DFT results

TaVN2 [Pmm2] | r2SCAN+SOC | formation energy: -1.29 eV per atom
Al5P3Sb2 [I-4m2, No. 119] | PBEsol | formation energy: -0.32 eV per atom